Within r²SCAN+rVV10, the reaction AlEt3 → AlEt2* + Et* (AlEt3 = triethylaluminium) at a full inhibitor layer of (dimethylamino)trimethylsilane (bound by SiMe3(NMe2) → SiC5H14N* + ½ H2; 2.0 per nm²), less one molecule per cell, on bare W(110) (1.48 nm² cell) is found to have a reacting Al-C distance at the transition state of 2.66 Å, a reacting Al-W distance at the transition state of 2.70 Å and a reacting C-W distance at the transition state of 2.27 Å.

The reaction AlMe2(OiPr) → AlMe(OiPr)* + Me* (AlMe2(OiPr) = isopropoxodimethylaluminium) at a full inhibitor layer of acetylacetone (enol) (bound by Hacac → C5H7O2* + ½ H2; 2.5 per nm²) on bare Ru(0001) (1.57 nm² cell) was studied in r²SCAN+rVV10 (remark: the inhibitors move aside, over an unknown barrier), where its reacting Al-C distance at the transition state equals 3.17 Å, its reacting Al-Ru distance at the transition state equals 2.91 Å and its reacting C-Ru distance at the transition state equals 2.34 Å.